Calculated properties

Calculations on hexagonal close-packed Ag with DFT-PBEsol yield an elastic Debye temperature of 238.5 K. Experimentally, Ag (phase not stated) has a Debye temperature of 215 K (35 to 873 K, calorimetric, heat capacity Debye fit).

Calculations on L21 AlMn2V with DFT-r2SCAN (remark: doubtful) yield an elastic Debye temperature of 522.2 K.

With GFN1-xTB (tight binding), we obtain for rhombohedral N8Si5Ti (R-3m) an elastic Debye temperature of 1011 K.

With DFT-PBE, we obtain for InGa2Al3Sb6 (P31m) an elastic Debye temperature of 249.3 K.

Calculations on rhombohedral ordered In0.5Al1.5O3 (R3) with DFT-PBEsol yield an elastic Debye temperature of 747.7 K.

Calculations on tetragonal GaHgInTe4 (I-4) with DFT-PBE yield an elastic Debye temperature of 147.6 K.

Calculations on rhombohedral Cs4HgP2 (R-3m) with DFT-PBEsol yield an elastic Debye temperature of 115.2 K.

With DFT-PBE, we obtain for monoclinic ordered TiSi0.75Ge0.25 (P2/m) an elastic Debye temperature of 460.7 K.

Calculations on orthorhombic Ag2CuSn (Pmm2) with DFT (LDA) yield an elastic Debye temperature of 247.9 K.

Calculations on trigonal AuPtSn2 (P-3m1) with DFT-PBE yield an elastic Debye temperature of 175.5 K.

Calculations on ZrSi4C5 (I-4) with DFT-PBEsol yield an elastic Debye temperature of 746.9 K.

Calculations on trigonal As2Ga3P (P3m1) (cell parameters taken from Al3PAs2) with DFT-PBE yield an elastic Debye temperature of 354.8 K.